First-principles data

formula & space group & method & electronic DOS at the Fermi energy [per eV per atom] \\
\hline
CuGa₃Y & I4̄m2 & r²SCAN & 0.19 \\
B₂CeRh₃ & P6/mmm & r²SCAN & 0.50 \\
HfLaN₃Nb & P2₁/m & r²SCAN & 0.31 \\
NbRu₄V₅ & P4/mmm & r²SCAN & 0.86 \\